Simulation summary

Within ωB97M-V//r2SCAN+rVV10, the ligand transfer F* + Ga(CH3)3 → CH3* + GaF(CH3)2, which hands CH3 to a top Zr atom (originally bonded to 6 F) on β-ZrF4(100) surface (in-plane supercell area: 1.54 nm2) (remark: r2SCAN+rVV10 missed its lab check on barriers; a higher saddle may lie on the way; a lower path may exist; a more strongly bound state lies off this path) is found to have an overall activation energy with desorption included, taken as the largest climb from any state to a later one of 2.01 eV.